First-principles data

According to r²SCAN+rVV10, ErTlTe$_2$ in No. 166 has a crystal density of 7.78 g/cm^3 and a ΔE vs. competing phases of -51 meV/atom. In the lab, ErTlTe2 (R-3m) shows a density of 7.58 g/cm³ (α-NaFeO2 type, X-ray density). According to r2SCAN, RhZn$_5$Hg$_{12}$O$_{18}$ in No. 8 has a crystal density of 9.41 g/cm^3, a ΔE vs. competing phases of 156 meV/atom, a cohesive energy (E$_{coh}$) of 2.55 eV per atom and a Fermi-level density of states of 0.09 per eV per atom.